{"compound": "Ru₂Sm₃Ge₂", "space_group": "#57", "system": "Ru-99 Mossbauer data", "method": "r2SCAN", "ruthenium isomer shift referenced to metallic ruthenium [mm/s]": -0.19, "Ru quadrupole coupling constant [mm/s]": 1.23, "electric field gradient Vzz at Ru [×10²¹ V/m²]": 15.8, "EFG asymmetry parameter η at the Ru site": 0.47}
{"compound": "PtLa₂Ge₂", "space_group": "#12", "method": "r2SCAN", "calculated band gap in the presence of spin-orbit coupling [eV]": 0.00}
{"compound": "SrAuSn4", "space_group": "Cmcm", "method": "r2SCAN", "Au 5d orbital occupancy per atom": 9.6, "occupied Au 5d band centre relative to EF [eV]": -5.32, "Sn 5s orbital occupancy per atom": 1.6, "occupied Sn 5s band centre relative to EF [eV]": -6.98, "Sn 5p orbital occupancy per atom": 2.7, "occupied Sn 5p band centre relative to EF [eV]": -2.82}
{"compound": "CdAg₂K₃Br₉", "space_group": "#164", "method": "r2SCAN+rVV10", "enthalpy of formation [eV atom⁻¹]": -1.10}
{"compound": "NaTlZnI4", "space_group": "P21/m", "method": "r2SCAN+rVV10", "E_hull [meV/atom]": 23, "atomisation energy per atom [eV atom⁻¹]": 2.47, "ρ [g/cm³]": 5.16, "formation energy with SOC [eV atom⁻¹]": -0.860}
{"compound": "DyS", "space_group": "Fm-3m", "method": "r2SCAN", "perceptual lightness L*": 92, "a* value": -5, "CIELAB b* (+ yellow, − blue)": 26, "CIELAB chroma C*": 26}
{"compound": "RhAs₂", "space_group": "#58", "method": "r2SCAN", "absorption cross section per unit volume of a small sphere in water from 400 to 700 nm [μm²/μm³]": 6.5, "absorption cross section per unit volume of a small sphere in water from 700 to 1350 nm [μm²/μm³]": 3.2}
{"compound": "ScCa₂SbO₆", "space_group": "#14", "method": "r2SCAN shifted to the HSE06 gap", "refractive index extrapolated to infinite wavelength": 1.90, "electronic part of the relative permittivity (εel)": 3.60, "589 nm refractive index": 1.93, "long-wavelength birefringence": 0.011, "589 nm birefringence": 0.012, "Abbe value": 46}
{"compound": "CuAgTlBr₃", "space_group": "#11", "method": "r2SCAN+SOC", "valence-band spin-splitting energy [meV]": 0.00, "valence-band spin-splitting coefficient α [eV Å]": 0.00, "conduction band spin-splitting energy [meV]": 0.00, "spin-splitting parameter α of the conduction band [eV Å]": 0.00}
{"compound": "Sn₃NiLi₂O₈", "space_group": "#166", "method": "r2SCAN+U", "conduction-band density-of-states effective mass [m₀]": 0.37, "conduction band effective density of states Nc at 300 K [cm^-3]": 5.7e+18, "energy distance to the next-lowest conduction band with the same spin orientation [eV]": 1.32, "hole mass [m₀]": 16, "hole density-of-states effective mass [m₀]": 24, "effective density of states in the valence band at 300 K [cm^-3]": 3e+21}
{"compound": "C₁₂H₁₄N₄NiO₆", "space_group": "#2", "method": "r2SCAN+rVV10", "elastic tensor component C24 [GPa]": 2.3, "elastic tensor component C25 [GPa]": -3.8, "elastic tensor component C26 [GPa]": -4.9, "elastic tensor component C34 [GPa]": -1.5, "elastic tensor component C35 [GPa]": -13.9, "elastic tensor component C36 [GPa]": -5.0}
{"compound": "C₁₄H₂₄O₂", "space_group": "#4", "method": "r2SCAN+rVV10", "electron effective mass at 3° from the normal to the bc plane [m₀]": 28, "electron mass parallel to the b-axis [m₀]": 40}